DFT results

Formula & System & Functional & Remark & Change in vacuum level on adsorption (after minus before) [eV] \\
\hline
pristine (0001) facet of α-phase Al$_{2}$O$_{3}$ & intact adsorbed SiH2Cl2, coverage 0.73 per nm² & r2SCAN on r2SCAN+rVV10 geometries & at best metastable, as a reacted form is lower & -0.49 \\
p(2×2) asymmetric-dimer reconstruction of clean Si(100) & intact adsorbed Si(OEt)4, coverage 0.85 per nm² & r2SCAN on r2SCAN+rVV10 geometries & at best metastable, as a reacted form is lower & -1.17 \\
dried amorphous SiO$_{2}$ surface with strained, exposed Si and a free OH density of 1.4 nm⁻² & intact adsorbed EtCOOH, coverage 0.69 per nm² & r2SCAN on r2SCAN+rVV10 geometries & one small patch, and a learned potential made the glass; the surface is metastable, as it has a lower form; at best metastable, as a reacted form is lower & -0.86 \\
fluorinated monoclinic HfO2(-111), with 18.3 F per nm² & intact adsorbed SiMe2(NMe2)2, coverage 0.76 per nm² & r2SCAN on r2SCAN+rVV10 geometries & the surface is metastable, as it has a lower form; a bond of the surface opens & -2.75 \\